A C atom (bonded to 3 H and N; C-N 1.46 Å; one of 5 alike) of intact adsorbed HfCp(NMe2)3 on uncovered (111) face of In2O3 in its bixbyite form (θ = 0.56 nm⁻²) was studied in HSE06 ΔSCF on r²SCAN+rVV10 geometries (remark: its lab check passed, but had no case like this; at best metastable, as a reacted form is lower), where its binding energy E_b of the carbon 1s level with respect to the vacuum level of the surface without adsorbates (calibrated to one measured line) equals 291.10 eV.